Calculated properties

formula & system & functional & shortest bond from adsorbate Si to surface N [Å] \\
\hline
DMAS on bare ZrN(100) & non-dissociative adsorption, θ = 0.73 nm⁻² & rev-vdW-DF2 & 1.76 \\